Calculated properties

compound & space group & method & compression modulus [GPa] \\
\hline
Fe4CuCaO8 & #160 & PET-OMat-S (machine-learned potential) & 134 \\
In2PSb & P3m1 & PET-OMat-S (machine-learned potential) & 44 \\
Fe2TaW & #225 & SevenNet-l3i5 (machine-learned potential) & 224 \\
PdCoFe2 & #99 & MACE-MPA-0 (machine-learned potential) & 169 \\
Sn5PbBa4O15 & #123 & MACE-MPA-0 (machine-learned potential) & 135 \\
SnTiS3Se & #156 & PBE+D3(BJ) & 39 \\
normal spinel Ga2MnO4 & - & MACE-MPA-0+D3(BJ) (machine-learned potential) & 169 \\
TaS4 & P4/mcc & PET-OMat-S (machine-learned potential) & 60 \\
Sn2S3Se & P3m1 & PBE+D3(BJ) & 35 \\
Al5GaN6 & #157 & PBE & 191 \\
BiScBa2O6 & #123 & PBE & 114 \\
TiZr2HfSe8 & #115 & SevenNet-0 (machine-learned potential) & 98 \\